Simulation summary

Cd5ZnO6 (Cm, monoclinic)
functional: GGA-PBEsol
mean distance from the Cd site to its 5 nearest neighbours: 2.271 Å